{"formula": "α-Al2O3", "sg": "R-3c", "case": "Y on Al's site, charge +1, spin 1/2, about C1 symmetry", "xc": "r2SCAN on HSE06 geometries", "net spin on all the Al atoms [electrons]": -0.02, "net spin on all the O atoms [electrons]": 1.01, "net spin on all the Y atoms [electrons]": 0.01}